At the r2SCAN + one-dimensional multiphonon theory with HSE06 coupling level, a vanadium dopant on a titanium site in anatase titanium dioxide (No. 141) (total magnetic moment 0 μB for q = +1 and 1 μB for q = 0) (remark: the carrier changes its orbital on the way; from an extrapolated curve; such values missed their lab check badly, and real capture can be far faster) shows a direct multiphonon electron capture cross-section at 300 K, charge state +1 of 2.1e-14 cm². At the ωB97M-V/SMD//B3LYP-D4 level, the aqueous cleavage of the Hf-O bond of Hf(OH)3-OTi(OH)3 (a cluster model of doped or mixed HfO2) by H3PO4 (3 further explicit waters, etchant at 1 mol/L, a path on which the metal first binds the new group) (remark: this method missed its lab check; includes the metal's uptake of water; the metal may hold too few waters; forms with a further bridge, which can be much lower, were left out) shows a Gibbs free energy of the first transition state (Hf-O bond formation) relative to the separated reactants at 25 °C of -47.0 kJ/mol, a TS2 free energy referenced to the free reactants (H-transfer step, T = 25 °C) of -67.4 kJ/mol, a ΔG of the second intermediate vs. separated reactants (bond intact, new ligand other than H2O on the metal, 25 °C) of -97.4 kJ/mol and a ΔG(separated reactants → Hf-O cleavage TS3) at 25 °C of -39.2 kJ/mol. According to rev-vdW-DF2//r2SCAN+rVV10, the reaction N2H4(g) → NH2* + NH2* (dissociative adsorption; NH2 goes to the N atom and NH2 to the In atom) at two top atoms that face each other across a trough (bare In and bare N) on clean InN (10-10) (lateral cell area of 1.61 nm²) (remark: not checked against measurements) has an E_ads before reaction (negative = bound) of -1.74 eV and a ΔE_rxn from the separated reactants to the product of -1.82 eV. At the r²SCAN level, an O atom (neighbours Zn at 1.88 Å (which has 4 O), Zn at 1.91 Å (4 O), Zn at 1.93 Å (4 O); 2.98 Å from the defect) at an O vacancy (charge 0; the missing O was bonded to 2 In, 1 Ga and 1 Zn; nearest metals In at 2.3 Å, In at 2.4 Å, Zn at 2.5 Å, Ga at 3.0 Å and Zn at 3.2 Å) in amorphous In-Ga-Zn oxide (In:Ga:Zn = 2:1:3) (remark: such values missed their lab check; a learned potential made the glass) shows an electric quadrupole coupling constant C_Q of the O-17 nucleus of 5.69 MHz and an EFG tensor asymmetry of 0.24. At the LC-ωPBE-D3(BJ)/SMD//B3LYP-D4 with no outer waters level, the aqueous ligand substitution [Hf(C5H7O2)(OH)3(H2O)] + C5H8O2 → [Hf(C5H7O2)2(OH)2(H2O)] + H2O (ligand, in any protonation state: acetylacetonate) (remark: not checked against measurements, and ωB97M-V/SMD's mean absolute error on binding constants is 9.3 log units) shows a logarithmic equilibrium constant log K at 25 °C of 1.0. At the r2SCAN+rVV10 level, an yttrium adatom on gold (100) (remark: this method missed its lab check on metal adatoms; one such structure, met by chance) shows an adsorption energy relative to the gas-phase atom after incorporation into or restructuring of the surface of -6.803 eV. At the optB86b-vdW on r2SCAN geometries level, magnesium interstitial migration in HfC (hafnium carbide) (No. 225) (remark: not checked against measurements) shows a migration energy for three-dimensional diffusion of 1.57 eV and a highest saddle-point energy along the Mg diffusion path relative to bulk Mg of 9.30 eV. According to r2SCAN+rVV10, HfO2:Mg (Pca2₁, 6.25% cation-site substitution, 3.12% of O sites vacant for charge balance) ((001) film, -2% biaxial strain, Hf30Mg2O62 SQS cell, single domain, axis 1 = long axis, axis 3 ∥ P (fluorite reference)) has a frozen-ion piezoelectric stress coefficient e33 of 0.56 C m⁻², an e33 (internal-strain contribution) of -0.68 C m⁻² and an unrelaxed-ion elastic constant C33 of 475 GPa. At the HSE level, WS2 (2H, freestanding monolayer, 2% biaxial compression) with Ti in place of one W atom (remark: such sites, shapes and spins missed their lab check) shows a Bader charge on Ti (q = -1) of 1.67 e, a total magnetic moment (spin only) in charge state -2 of 0.0 μ_B, a Ti–S bond length to the nearest neighbor (q = -2) of 2.38 angstrom and a Bader charge on Ti (q = -2) of 1.66 e. At the r2SCAN on r2SCAN+rVV10 geometries level, the reaction Si-O + HBr → Si-Br + H-O of one molecule with one Si-O bond in Si28B6P4O75 glass (a borophosphosilicate with Si, B and P in the atomic proportions 14:3:2) (one representative site, d(Si–O) = 1.62 Å, ∠Si–O–Si = 142°, attacked Si bound to 4 O, leaving O to 2 Si) (remark: barely checked against measurements; the glass is a bond-switching model; probably about 0.2 eV too low, to judge by coupled cluster on molecules; the attacked bond doesn't fully break) shows a TS energy (relative to the isolated molecule and bare glass) of 1.97 eV and an Ea (from the molecule's lowest state next to the bond) of 2.20 eV. According to r2SCAN ΔSCF on r2SCAN+rVV10 geometries, a surface F atom (bonded to Al, and to Hf of the adsorbate; 0.1 Å below the adsorbate-free surface's top heavy atom; F-Al 1.75 Å, F-adsorbate Hf 2.12 Å) beside reacted HfCl4 (split into Cl3Hf (on F) and Cl (on Al)) on fluorinated α-Al2O3(1-102), with 8.2 terminal F and 8.2 bridging F per nm² (coverage 0.82 per nm²) (remark: its lab check passed, but had no case like this; the surface is metastable, as it has a lower form; other products may be lower) has a F 1s core-level binding energy (CLBE, from the surface's pre-adsorption vacuum level, aligned to one measured peak) of 695.90 eV. At the r2SCAN+rVV10//rev-vdW-DF2 level, the reaction Ru(acac)2(CO)2(g) + 11 CH3CH2OH(g) → Ru(s) + 11 CH3CHO(g) + 6 C2H4(g) + 6 H2O(g) (acac: acetylacetonate) (remark: this method missed its lab check, putting depositions too far uphill) shows a reaction energy from total electronic energies of 10.81 eV, a ΔG at 200 °C with each gas at 1 bar of 0.86 eV, a ΔG at 300 °C with each gas at 1 bar of -0.91 eV and a ΔG at 400 °C with each gas at 1 bar of -2.66 eV.